First-principles data

When the reaction CuCl* → Cu* + Cl* on Al-terminated θ-CuAl2(001) precovered with 21.9 Cu per nm² (1.46 nm² cell) is calculated with harmonic transition-state theory on rev-vdW-DF2 (remark: this method missed its lab check on clean surfaces' barriers; the surface itself rearranges; the layer rearranges into a lower form than its reference; the layer has a lower arrangement that the search missed; the layer is metastable; no saddle was found on the path; may be too fast, as any rise to the separated fragments isn't counted; a reactant or product has no intact minimum), the log10 of the backward rate constant in s⁻¹ (300 °C, per site at unit coverages) is 13.1.

We ran harmonic transition-state theory on optB88-vdW//rev-vdW-DF2 on the reaction Mo(N(CH3)2)3(NH3)* → Mo(N(CH3)2)3* + NH3* on Mo/N-terminated β-Mo2N(001) (remark: the same calculation in rev-vdW-DF2 missed its lab check on barriers; the program warned about an electronic state) and found that its log10 of the backward rate constant in s⁻¹ (300 °C, per site at unit coverages) is -3.3.